At the PBEsol level, tetragonal NiPt₂Co₂Fe₅ (P4mm) (+2.4% biaxial strain in the (100) plane) shows a unit cell dimension c of 16.99 Å, a calculated density of 11.43 g cm⁻³, a mean nearest-neighbor separation of 2.511 Å, a shortest Ni–neighbor distance in the first coordination shell of 2.494 Å, a distance from Ni to its farthest first-shell neighbor of 2.747 Å and a strain perpendicular to the (100) plane of -1.863 %.